{"compound": "tetragonal Y2Rh5Zn2In", "space_group": "P4/mbm, #127", "method": "r2SCAN", "Rh–Zn nearest-neighbor distance [Å]": 2.48, "Y–Zn nearest-neighbor distance [Å]": 2.74, "Rh–In nearest-neighbor distance [Å]": 2.78}
{"compound": "monoclinic RbCm2F8", "space_group": "C2/m, #12", "method": "r2SCAN", "minimum Cm–F interatomic distance [Å]": 2.29, "Rb–F nearest-neighbor distance [Å]": 2.88}
{"compound": "Cs2MnCl4F2", "space_group": "I4/mmm", "method": "r2SCAN+U+rVV10", "Mn–F nearest-neighbor distance [Å]": 1.81, "Mn–Cl nearest-neighbor distance [Å]": 2.29, "Cs–F nearest-neighbor distance [Å]": 3.47}
{"compound": "orthorhombic SrAu4Al", "space_group": "Cmcm, #63", "method": "r2SCAN", "Au–Al nearest-neighbor distance [Å]": 2.52, "d_NN(Au–Au) [Å]": 2.77, "Sr–Au nearest-neighbor distance [Å]": 3.11}
{"compound": "orthorhombic Sc7Sn3C2", "space_group": "Cmmm, #65", "method": "r2SCAN", "Sc–C nearest-neighbor distance [Å]": 2.23, "Sc–Sn nearest-neighbor distance [Å]": 3.07}
{"compound": "La8IrZn2", "space_group": "C2/m", "method": "r2SCAN", "La–Ir nearest-neighbor distance [Å]": 2.99, "La–Zn nearest-neighbor distance [Å]": 3.02}
{"compound": "CrTa3S6", "space_group": "P6322", "method": "r2SCAN", "Cr–S nearest-neighbor distance [Å]": 2.43, "Ta–S nearest-neighbor distance [Å]": 2.46}
{"compound": "SrSiO3", "space_group": "R-3c", "method": "r2SCAN", "Si–O nearest-neighbor distance [Å]": 1.60, "Sr–O nearest-neighbor distance [Å]": 2.46}